Calculated properties

## CH3 adsorbed on Ir(211) precovered with 1.8 CH2CHCH2 per nm², 1.09 nm² cell
optB88-vdW//rev-vdW-DF2 results
remark: the same calculation in rev-vdW-DF2 missed its lab check on clean surfaces
adsorption energy (negative if bound): -2.47 eV
change in adsorption energy from the clean surface (positive if weaker): 0.13 eV

## SiMe3Cl adsorbed on hydroxylated MgO(111), with 13.1 bridging OH per nm², molecular adsorption, coverage 1.09 nm⁻²
HSE06-D3//r2SCAN+rVV10 results
remark: not checked against measurements
adsorption energy (negative if bound): -0.63 eV

## NO on Mo(110) with 1.8 preadsorbed CH$_{2}$CHCHCH$_{2}$ per nm², surface cell area 1.12 nm²
optB88-vdW//rev-vdW-DF2 results
remark: the same calculation in rev-vdW-DF2 missed its lab check on clean surfaces; the layer rearranges into a lower form than its reference
adsorption energy (negative if bound): -3.89 eV
change in adsorption energy from the clean surface (positive if weaker): -0.09 eV

## ZnEt2 adsorbed on Ge(111), with one H on each top Ge atom, molecular adsorption, coverage 0.80 nm⁻²
ωB97M-V//r2SCAN+rVV10 results
remark: not checked against measurements
adsorption energy (negative if bound): -0.45 eV

## NF$_{3}$ on clean hexagonal La$_{2}$O$_{3}$(0001), molecular adsorption, coverage 0.83 nm⁻²
HSE06-D3//r2SCAN+rVV10 results
remark: not checked against measurements; at best metastable, as a reacted form is lower in r2SCAN+rVV10
adsorption energy (negative if bound): -0.30 eV

## ZrCl$_{4}$ adsorbed on the clean Re(0001) surface, molecular adsorption, coverage 0.95 nm⁻²
rev-vdW-DF2 results
remark: the same calculation in r2SCAN+rVV10 missed its lab check
adsorption energy (negative if bound): -2.48 eV

## (CH3)2NNH2 on Rh(111) precovered with C5HF6O2 (hfac) at 1.3 per nm², 1.57 nm² cell, hfac: hexafluoroacetylacetonate
RPBE//rev-vdW-DF2 results
remark: the same calculation in rev-vdW-DF2 missed its lab check on clean surfaces
adsorption energy (negative if bound): -0.83 eV

## ZrCl$_{4}$ on clean anatase TiO$_{2}$(001), molecular adsorption, coverage 0.78 nm⁻²
rev-vdW-DF2//r2SCAN+rVV10 results
remark: not checked against measurements; the real surface's reconstruction is left out; the surface is metastable, as it has a lower form; a bond of the surface opens
adsorption energy (negative if bound): -3.46 eV

## CH$_{4}$ on the Ni-terminated (100) surface of δ-Ni$_{2}$Si (axes b < a < c) bearing 7.6 CH$_{3}$ species per nm², surface cell area 1.05 nm²
optB88-vdW//rev-vdW-DF2 results
remark: the same calculation in rev-vdW-DF2 missed its lab check on clean surfaces; the search may have missed a lower arrangement of the layer
adsorption energy (negative if bound): -0.17 eV
change in adsorption energy from the clean surface (positive if weaker): 0.08 eV

## In(acac)3 adsorbed on hydroxylated bixbyite In2O3(111), with 3.4 bridging OH per nm², molecular adsorption, coverage 0.56 nm⁻²
rev-vdW-DF2//r2SCAN+rVV10 results
remark: not checked against measurements; partly dissociated, with a bond stretched by over 18%; a bond of the surface opens
adsorption energy (negative if bound): -1.68 eV

## SiMe3(NHSiMe3) adsorbed on GaN(0001), with NH2 on three in four of the top Ga atoms and NH3 on the rest, molecular adsorption, coverage 0.95 nm⁻²
r2SCAN+rVV10 results
remark: not checked against measurements; the slab has an unscreened polarization field
adsorption energy (negative if bound): -0.60 eV

## GaMe3 adsorbed on α-cristobalite SiO2(101) with 4.9 Si-H per nm², molecular adsorption, coverage 0.61 nm⁻²
RPBE-D3//r2SCAN+rVV10 results
remark: not checked against measurements
adsorption energy (negative if bound): -0.41 eV

## SiMe3Cl adsorbed on AlN(10-10), with one OH on each top Al and one H on each top N, molecular adsorption, coverage 1.08 nm⁻²
HSE06-D3//r2SCAN+rVV10 results
remark: not checked against measurements; the surface is metastable, as it has a lower form
adsorption energy (negative if bound): -0.54 eV

## SiH$_{3}$Cl* on Si-terminated Mo$_{3}$Si(110) precovered by N(CH$_{3}$)$_{2}$* at 3.7 nm⁻², surface cell area 1.35 nm²
r2SCAN+rVV10//rev-vdW-DF2 results
remark: the same calculation in rev-vdW-DF2 missed its lab check on clean surfaces; an adsorbed state may be short-lived; the search may have missed a lower arrangement of the layer
adsorption energy (negative if bound): -1.44 eV
change in adsorption energy from the clean surface (positive if weaker): 0.25 eV

## SiH3N(CH3)2 adsorbed on Si-terminated MnP-type RhSi(011) (axes b < a < c) precovered with 3.8 N(CH3)2 per nm², surface cell area 1.58 nm²
r2SCAN+rVV10//rev-vdW-DF2 results
remark: the same calculation in rev-vdW-DF2 missed its lab check on clean surfaces; an adsorbed state may be short-lived; it may split as it lands
adsorption energy (negative if bound): -0.41 eV

## CH3COOH(ads) on clean Nb(110), molecular adsorption, coverage 0.81 nm⁻²
r2SCAN+rVV10 results
remark: this method missed its lab check; at best metastable, as a reacted form is lower in r2SCAN+rVV10
adsorption energy (negative if bound): -2.54 eV

## atomic I on I-precovered (5.2 nm⁻²) Ni/Si-terminated NiSi(111), surface cell area 1.16 nm²
rev-vdW-DF2 results
remark: this method missed its lab check on clean surfaces; the layer rearranges into a higher form than its reference, and a lower one may exist
adsorption energy (negative if bound): -1.85 eV
change in adsorption energy from the clean surface (positive if weaker): 0.95 eV

## ZrCl$_{4}$ on C-type (bixbyite) Y$_{2}$O$_{3}$(111) after fluorination to 9.3 F per square nanometre, molecular adsorption, coverage 0.52 nm⁻²
HSE06-D3//r2SCAN+rVV10 results
remark: not checked against measurements; one of several forms of this termination
adsorption energy (negative if bound): -2.91 eV

## Al(C$_{2}$H$_{5}$)$_{3}$/Al$_{3}$Sc(111) adsorption system (Al/Sc-terminated, 5.2 C$_{2}$H$_{5}$/nm² preadsorbed), surface cell area 1.16 nm²
RPBE//rev-vdW-DF2 results
remark: the same calculation in rev-vdW-DF2 missed its lab check on clean surfaces
adsorption energy (negative if bound): 0.35 eV

## NO adsorbed on Ru(0001) precovered with 1.3 cod per nm², 1.59 nm² cell, cod: 1,5-cyclooctadiene
RPBE//rev-vdW-DF2 results
remark: the same calculation in rev-vdW-DF2 missed its lab check on clean surfaces
adsorption energy (negative if bound): -2.29 eV

## SiMe3Cl adsorbed on 4H-SiC(000-1), with one H on each top C atom, molecular adsorption, coverage 1.02 nm⁻²
HSE06-D3//r2SCAN+rVV10 results
remark: not checked against measurements
adsorption energy (negative if bound): -0.50 eV

## AlI$_{3}$ on Al-terminated theta-phase CuAl$_{2}$(001) with a preadsorbed chlorine density of 8.2 × 10¹⁴ atoms/cm², surface cell area 1.46 nm²
rev-vdW-DF2 results
remark: this method missed its lab check on clean surfaces; the surface itself rearranges; the layer rearranges into a higher form than its reference, and a lower one may exist
adsorption energy (negative if bound): -1.03 eV

## Al(C2H5)2(dmap) adsorbed on Al-terminated NiAl(100), dmap: 1-dimethylamino-2-propoxide
rev-vdW-DF2 results
remark: this method missed its lab check
adsorption energy (negative if bound): -2.31 eV
formation energy (against Al(s), CH4(g), H2O(g), NH3(g) and H2(g)): 3.48 eV

## CO$_{2}$ adsorbed on amorphous HfO$_{2}$ with 6.7 F per nm², molecular adsorption, coverage 0.84 nm⁻²
HSE06-D3//r2SCAN+rVV10 results
remark: not checked against measurements; one small patch, and a learned potential made the glass; the surface is metastable, as it has a lower form; a bond of the surface opens
adsorption energy (negative if bound): -0.56 eV